Simulation summary

compound, symmetry, system, functional, remark, result
InGaZnO4 (amorphous), -, "O atom (bonded to 1 In, 1 Ga and 1 Zn; to 2 In, 1 Ga and 1 Zn without the defect; 2.54 Å from the defect) at an O vacancy holding one H (charge -1; as H on metal; the missing O was bonded to 3 In and 1 Zn; nearest metals Zn at 1.6 Å, In at 2.0 Å, In at 2.3 Å, In at 2.5 Å and Ga at 3.6 Å)", r²SCAN, "not checked against measurements; a learned potential made the glass; metals trap two of the electrons, and in HSE06 such forms are almost never as stable as charge +1; without the cell's charged background, about 0.2 eV higher per unit of positive charge; with the core hole its sign may differ", initial-state O 1s binding-energy shift (relative to its element's mean in the defect-free film) -0.14 eV; initial-state O 1s binding-energy shift (relative to the same atom without the defect) -0.43 eV
exchange reaction TaBr5(g) + SiCl4(g) → TaBr4Cl(g) + SiBrCl3(g), -, -, ωB97M-V//ωB97X-D3(BJ), -, Eckart tunneling factor at the highest transition state (100 °C) 1; Eckart tunneling factor at the highest transition state (200 °C) 1; Eckart tunneling factor at the highest transition state (300 °C) 1; Eckart tunneling factor at the highest transition state (400 °C) 1
non-crystalline In–Ga–Zn oxide with [In]:[Ga]:[Zn] = 2:1:1, -, "Zn atom (bonded to 3 O; 3.81 Å from the defect) at an O vacancy (charge 0; the missing O was bonded to 3 In and 1 Zn; nearest metals Zn at 1.7 Å, In at 1.8 Å, In at 2.2 Å, In at 2.6 Å and Zn at 3.5 Å)", HSE06 on r2SCAN geometries, such values missed their lab check; a learned potential made the glass, quadrupole coupling C_Q of ⁶⁷Zn 57.5 MHz
single gas-phase pair of neutral Li and Si atoms, -, "lowest-energy state found, with respect to the isolated atoms", scalar-relativistic PBE0, not checked against measurements, interaction energy (0.6 Å apart) 90.70 eV; interaction energy (0.7 Å apart) 54.94 eV; interaction energy (0.8 Å apart) 34.88 eV; interaction energy (0.9 Å apart) 23.25 eV; interaction energy (1 Å apart) 16.15 eV; interaction energy (1.1 Å apart) 11.55 eV
"aqueous conversion of [Cu(HO2)(OH)(H2O)3] (square pyramidal, doublet, ligand bound by 1 O, protonated at O) to [Cu(O2)(H2O)] (linear, doublet, ligand bound by 1 O)", -, "balanced by liquid water; ligand, in any protonation state: peroxide", ωB97M-V/SMD//B3LYP-D4 with no outer waters, not checked against measurements, standard Gibbs energy change at 25 °C 1.7 kJ/mol
Si–O bond-breaking reaction of water with Si(OSiH3)F2-OSiH3 (a cluster mimicking SiO2) promoted by H2PO4⁻(aq), -, "microsolvated by 3 extra waters, 1 mol/L etchant, associative route", r2SCAN-D4/SMD//B3LYP-D4, this method missed its lab check, "Gibbs energy of the reactant complex relative to the separated reactants (25 °C) 23.6 kJ/mol; Gibbs energy of the first transition state relative to the separated reactants (Si-O forms, 25 °C) 41.6 kJ/mol; Gibbs energy of the first intermediate relative to the separated reactants (adduct, 25 °C) 15.0 kJ/mol; Gibbs energy of the second intermediate relative to the separated reactants (adduct, 25 °C) 11.0 kJ/mol; Gibbs energy of the third intermediate relative to the separated reactants (adduct, 25 °C) 31.5 kJ/mol; Gibbs energy of the fourth transition state relative to the separated reactants (Si-O breaks, 25 °C) 36.1 kJ/mol"
non-crystalline In–Ga–Zn oxide with [In]:[Ga]:[Zn] = 3:1:1, -, "O atom (neighbours In at 2.09 Å (which has 5 O), In at 2.12 Å (5 O), In at 2.12 Å (5 O); 2.35 Å from the defect) at an O vacancy (charge 0; the missing O was bonded to 3 In and 1 Ga; nearest metals In at 1.7 Å, Ga at 1.7 Å, In at 2.6 Å, In at 2.8 Å and In at 3.5 Å)", LAK with a full core hole on r2SCAN geometries, such values missed their lab check; a learned potential made the glass, shift of the onset of the O K-edge absorption (relative to the same atom without the defect) -0.23 eV; shift of the centroid of the O K-edge absorption (relative to the same atom without the defect) -0.45 eV
Ir (iridium), "Fm-3m, no. 225", "freestanding 0.77 nm (100) film, 4 layers of atoms, upper face decorated with ordered hydrogen adatoms (6.7 nm⁻²), J ∥ [011], T = 300 K", RPBE on rescaled r2SCAN geometries, not checked against measurements, ballistic conductance per width (Fermi level shifted by -0.2 eV) 17.2 G₀/nm; ballistic conductance per width (Fermi level shifted by -0.1 eV) 18.1 G₀/nm; ballistic conductance per width (Fermi level shifted by +0.1 eV) 14.9 G₀/nm; ballistic conductance per width (Fermi level shifted by +0.2 eV) 13.8 G₀/nm
the reaction CH3C* → CH3* + C* on Si-terminated HfSi(210) (axes b < c < a), -, -, harmonic transition-state theory on optB88-vdW//rev-vdW-DF2, the same calculation in rev-vdW-DF2 missed its lab check on barriers, log10 of the forward rate constant in s⁻¹ (200 °C) -6.4; log10 of the forward rate constant in s⁻¹ (300 °C) -2.9; log10 of the forward rate constant in s⁻¹ (400 °C) -0.5
surface decomposition of TiCl4* to TiCl3* + Cl* on the Al termination of Al3Ti(110), -, -, harmonic transition-state theory on rev-vdW-DF2, this method missed its lab check on barriers, "log10 of the forward rate constant in s⁻¹ (200 °C) 7.5; log10 of the forward rate constant in s⁻¹ (300 °C) 8.5; log10 of the forward rate constant in s⁻¹ (400 °C) 9.2; log10 of the backward rate constant in s⁻¹ (300 °C, per site at unit coverages) 11.0; log10 of the reaction probability per collision from the gas (300 °C) 0.0"
alpha-quartz SiO2, P3221, "Fe on Si's site, charge -2, spin 2, about C2 symmetry, nucleus: O with 1 Si at 1.55 Å and 1 Fe at 1.95 Å, 1.95 Å from the atom with the most spin, mean of 2 alike", HSE06, -, isotropic ¹⁷O hyperfine coupling a -9.64 MHz; axial ¹⁷O hyperfine coupling b (A∥ = a + 2b) -1.21 MHz; quadrupole coupling eQVzz/h of ¹⁷O -2.72 MHz; field-gradient asymmetry η 0.52; net spin on the atom (in its Voronoi cell) 0.063 electrons; net s spin on the atom (in its PAW sphere) 0.004 electrons
Ag at the Σ3 (111)[1-10] symmetric tilt grain boundary in fcc Cu, -, one solute atom per 0.66 nm², RPBE, the same calculation in r2SCAN missed its lab check, segregation energy from a substitutional site in bulk Cu (negative if bound) (most stable site) 0.00 eV
individual In atom on the (111) surface of Al, -, unreacted adsorbed state, RPBE, the same calculation in r2SCAN+rVV10 missed its lab check, binding energy against the free atom (positive if bound) 1.91 eV
rock salt ZnO with Cd on 33.3% of the cation sites, -, "stress-free, one quasi-random Zn32Cd16O48 cell", r2SCAN+rVV10, -, effective coordination number of Zn 5.7; mean bond length of Zn 2.142 Å; effective coordination number of Cd 5.9; mean bond length of Cd 2.290 Å; effective coordination number of O 5.6; mean bond length of O 2.181 Å
HfO2 (Pca2₁) doped with Si at 6.25% of the cation sublattice, -, "film orientation (111), biaxial strain +1%, one Hf30Si2O64 SQS, switching path: uniform, via Pbcm, oxygen through the cation planes", r²SCAN, not checked against measurements, "switching barrier 216.9 meV per formula unit; energy of the reversed state relative to the start, with the dopants left in place 3.2 meV per formula unit; spontaneous polarization (half the charge switched along c) 86.3 μC/cm²"
amorphous Al2O3 with 7.2 OH per nm², -, "reaction HfCl4 → HfCl3* + Cl*, 1.11 nm² cell, gas at 10 Pa", transition-state theory on rev-vdW-DF2//r2SCAN+rVV10, "this method missed its lab check on sticking probabilities; includes a surface proton's move; one patch of a glass that a learned potential made; other bonds change too; the product can fall back, so it assumes a further step that takes 1 s; the product is barely a minimum; the slab has a lower form", "log10 of the net rate per site in s⁻¹, ignoring competing reactions (150 °C) -0.8; log10 of the net rate per site in s⁻¹, ignoring competing reactions (250 °C) -0.7; log10 of the net rate per site in s⁻¹, ignoring competing reactions (350 °C) -0.6; log10 of the net rate per site in s⁻¹, ignoring competing reactions (450 °C) -0.9"